Simulation summary

Task: estimate the r2SCAN+rVV10 result for Y$_5$SbTe$_4$ (space group I4/mmm, no. 139).
Answer: formation energy from the elements -1.5 eV per atom

Q: What does r2SCAN+rVV10 give for Sc$_5$Ge$_3$ (space group P6$_3$/mcm, no. 193) (NM calculation)?
A: The density ρ is 4.61 g cm⁻³, the cohesive energy (E$_{coh}$) is 5.10 eV per atom and the density of states at the Fermi energy is 0.54 per eV per atom.